DFT results

Within DFT (PBEsol), NbHfPb$_2$O$_6$ [P4/mmm, tetragonal] is found to have an average volume per atom of 14 Å³ per atom.